Computed values

Within r²SCAN+rVV10, one Kr atom in densified amorphous SiO2 (remark: not checked against measurements; the glass is a bond-switching model) is found to have a permeation energy barrier ΔE_perm (top of the easiest pathway through the glass, with the free gas as zero), median value for 5 cells of 3.07 eV, a ZPE-corrected permeation barrier (highest point on the lowest-barrier path through the glass, relative to the free gas, median of 5 cells) of 3.10 eV, an activation energy for diffusion, from the most stable site to the top of the easiest path through the glass (median of 5 cells) of 2.84 eV and a migration energy Em including zero-point energy (highest point of the easiest path across the glass, relative to the most stable site, 5-cell median) of 2.85 eV.

Within PBE0-D3(BJ) on r²SCAN+rVV10 geometries, one H2O molecule in Si44N62H26 supercell representing amorphous SiN:H with 20 at% H (in the limiting constriction of one cell, whose centre lies 0.62 Å from the nearest atom of the undistorted network, shortest contact 1.40 Å for H···H) (remark: not checked against measurements; the glass is a bond-switching model; for the intact gas, which may also react with the glass) is found to have a percolation barrier for permeation through the glass, measured from the free gas of 1.67 eV and an Ea for diffusion (highest transition state on the easiest route through the glass vs. the most stable site) of 2.32 eV.

One N2 molecule in Al2O3 with an amorphous structure (bottleneck in one glass cell, ring composition 5 Al + 5 O, center-to-nearest-atom distance 1.66 Å in the unperturbed host, shortest contact r(N···Al) = 2.02 Å) was studied in PBE0-D3(BJ) on r²SCAN+rVV10 geometries (remark: not checked against measurements; a learned potential made the glass; bonds of the glass change; for the intact gas, which may also react with the glass; the gas is partly an ion, which semilocal DFT favours; a lower path may be missing), where its percolation barrier for permeation through the glass, measured from the free gas equals 5.23 eV and its Ea for diffusion (highest transition state on the easiest route through the glass vs. the most stable site) equals 4.42 eV.

One Xe atom in non-crystalline SiCN hydrogenated to 39 at.% H (cell formula Si36N22C28H54) (closest guest–host pair Xe···H at 2.81 Å, in one cell's bottleneck centred 1.57 Å from the nearest atom of the glass without the guest) was studied in r²SCAN+rVV10 (remark: not checked against measurements; the glass is a bond-switching model), where its percolation barrier for permeation through the glass, measured from the free gas equals 0.50 eV, its Ea for diffusion (highest transition state on the easiest route through the glass vs. the most stable site) equals 0.85 eV and its zero-point contribution to the permeation barrier equals 0.01 eV.

One H2O molecule in phosphosilicate glass with one P to eight Si (modelled as Si32P4O74) (at one cell's bottleneck, in a ring of 9 Si, 2 P and 11 O atoms, centred 1.54 Å from the nearest atom of the undisturbed glass, closest contact H to O 1.61 Å) was studied in r²SCAN on r²SCAN+rVV10 geometries (remark: not checked against measurements; the glass is a bond-switching model), where its percolation barrier for permeation through the glass, measured from the free gas equals 0.41 eV and its Ea for diffusion (highest transition state on the easiest route through the glass vs. the most stable site) equals 0.79 eV.

Within PBE0-D3(BJ) on r²SCAN+rVV10 geometries, one triplet O2 molecule in amorphous SiO2 network averaging 1/6 OH group per Si atom (model stoichiometry Si36O75H6) (at the limiting constriction of one model cell, a ring with 11 Si and 11 O, centered 1.69 Å from the closest atom of the gas-free glass, tightest contact O–O at 2.45 Å) (remark: not checked against measurements; the glass is a bond-switching model; the search can miss sites where the gas takes an electron or reacts) is found to have a percolation barrier for permeation through the glass, measured from the free gas of 0.97 eV and an Ea for diffusion (highest transition state on the easiest route through the glass vs. the most stable site) of 1.16 eV.

One NO molecule in amorphous silicon oxycarbide with 9% C and no H (modelled as Si42C10O64) (at one cell's bottleneck, in a ring of 6 Si, 1 C and 5 O atoms, centred 1.6 Å from the nearest atom of the undisturbed glass, closest contact O to O 2.27 Å) was studied in PBE0-D3(BJ) on r²SCAN+rVV10 geometries (remark: not checked against measurements; the glass is a bond-switching model; the search can miss sites where the gas takes an electron or reacts), where its percolation barrier for permeation through the glass, measured from the free gas equals 2.23 eV and its Ea for diffusion (highest transition state on the easiest route through the glass vs. the most stable site) equals 2.54 eV.

One H2O molecule in porous organosilicate glass (SiCOH) with two methyl groups to three Si (modelled as Si27C18O45H54) (at one cell's bottleneck, centred 2.9 Å from the nearest atom of the undisturbed glass, closest contact H to O 2.08 Å) was studied in r²SCAN+rVV10 (remark: this method missed its lab check on average over such films; the glass is a bond-switching model; a lower path may be missing), where its percolation barrier for permeation through the glass, measured from the free gas equals -0.26 eV, its Ea for diffusion (highest transition state on the easiest route through the glass vs. the most stable site) equals 0.22 eV and its zero-point contribution to the permeation barrier equals 0.05 eV.